Computed values

[DFT-PBEsol] SrCF (C2/m), -3% equibiaxial strain in (001): mean electron mass = 0.86 m_e
[DFT (LDA)] Cs2Ag3I2Br3 (C2/m): mean electron mass = 0.29 m_e